Q: What does mBEEF give for orthorhombic ZnAu$_8$Hf$_2$(001) surface [Immm, orthorhombic] (19.0 Å film) (remark: doubtful: it includes the strain energy of another functional's geometry)?
A: The surface energy is 1.36 J/m2.

Task: estimate the HSE06 result for the (311) surface of Au [Im-3m] (12.2 Å film) (remark: doubtful: it includes the strain energy of another functional's geometry).
Answer: surface energy 0.83 J/m2
When Au (fcc, Fm-3m) is measured, the mean surface energy is 1.4 J/m².

Task: estimate the MACE-MPA-0 (machine-learned potential) result for the (100) surface of Zn3SSeTe [Imm2, #44] (d_slab = 6.1 Å).
Answer: surface energy 0.28 J/m2

Q: What does PBEsol give for the (110) surface of RuCuZn2 [Fm-3m] (6.2 Å film)?
A: The surface energy is 1.80 J/m2.